Simulation summary

ωB97X-D3(BJ) run on gas-phase reaction HfCp2Cl2 + cyclo[OSiH2OSiH2] → Hf(OSiH2OSiH2(cyclo[CHCHCHCHCH]))CpCl2, second reactant: a molecular model of a siloxane ring of two Si; surface modeled: silica finished: reaction entropy at 298 K and 1 bar = -140.8 J/(mol K), zero-point contribution to the reaction enthalpy = -2.0 kJ/mol